DFT results

substitutional N on an O site with added H near the amorphous Al2O3/amorphous In3GaZn2O8 interface, 0.1 Å into the amorphous In3GaZn2O8 from interface 1; HISS (remark: one site in one model; a metastable level in HSE06; the glass itself may hold the carrier; the same calculation in HSE06 missed its lab check); ε(+1/0) − E_VBM, a-In3GaZn2O8 0.86 eV
In-site Mg near the a-HfO2/a-In3GaZn2O8 interface, 3.2 Å into the amorphous In3GaZn2O8 from interface 1; DFT-HSE06 (remark: one site in one model; a metastable level; the glass itself may hold the carrier; involves a charge at which the stack's own anions bond to each other; this method missed its lab check); ε(+1/0) − E_VBM, a-In3GaZn2O8 1.48 eV